| Crystal | Space group | Theory | Result |
|---|---|---|---|
| NbS2Br2 | P-1, No. 2 | r2SCAN+rVV10 | mean atomic volume 24.5 A^3/atom |
| SrMg2FeH8 | P-3m1 | r2SCAN with spin–orbit coupling | valence-band spin splitting 0.00 meV; linear-in-k valence-band spin-splitting parameter 0.00 eV Å; conduction-electron spin splitting 0.00 meV; conduction-band spin-splitting coefficient α 0.00 eV Å |